Computed values

According to DFT-HSE06, wurtzite Al0.83Sc0.17N with Gd on 2.08% of the cation sites (stress-free, one quasi-random Al39Sc8GdN48 cell) (remark: the same calculation in r2SCAN+rVV10 missed its lab check) has a k_t^2 of 12.3 %.